Computed values

Within DD-PBE0 on HSE06 geometries, a substitutional Au impurity at the Mg site in periclase (magnesium oxide) (charge 0, spin 1/2, about D4h symmetry, nucleus: Mg with 6 O at 2.09 to 2.12 Å, 2.99 Å from the atom with the most spin, mean of 4 alike) is found to have a ²⁵Mg quadrupolar coupling constant C$_{Q}$ of 1.38 MHz and a ∫(ρ↑ − ρ↓) dV over the atom's Voronoi cell of -0.003 electrons.